According to r2SCAN+rVV10, the etch step (*Ge)(*Si)SiCl2 → the surface without it + SiCl2(g) (SiCl2 leaving; once the site has reacted with 1 Cl2; Ge in place of one of the site's Si neighbours) on dimer-reconstructed Si(100)-(2×1) surface with each dimer atom capped by one Cl (in-plane supercell area: 1.18 nm2) (remark: includes the strain of a crowded layer) has a ΔZPE of reaction with the products at infinite separation of -0.09 eV.
According to r2SCAN+rVV10, the reaction CH3* + H* → CH4(g) (recombinative desorption) at neighbouring atoms of two dimers in one row (Ge-CH3 and Ge-H) on otherwise H-covered Si(001) with a (2×1) reconstruction (2.36 nm² simulation cell) (remark: a state with two lone dangling bonds may have a lower, spin-polarized form) has a ΔZPE of reaction (to separated products) of 0.02 eV.